DFT (r2SCAN) gives PrNiON (Pmmm, No. 47) a theoretical band gap of 0.00 eV. HSE12s gives Y5RuAg4 (P4/mmm, No. 123) a theoretical band gap of 0.00 eV. hybrid DFT (HSE06) gives TaPd (P4/nmm, No. 129) a theoretical band gap of 0.00 eV. hybrid DFT (HSE06) gives CoAgCu2(11-20) (R3m, No. 160) (7.8 Å thick film) a theoretical band gap of 0.00 eV. r²SCAN+D3(BJ)+SOC gives SrTeF6(100) (C2/m, No. 12) (8.9 Å thick film) a theoretical band gap of 5.46 eV. hybrid DFT (HSE06) gives a (001) film of Ag4SnSe5 (about 8 Å thick, with Pb for the outermost Sn) a theoretical band gap of 0.00 eV. DFT-LDA predicts that SrAuAs (I41md, No. 109) has a theoretical band gap of 0.00 eV. vdW-DF2 predicts that the (110) surface of Ba2As (Fm-3m) (13.6 Å film) has a theoretical band gap of 0.00 eV.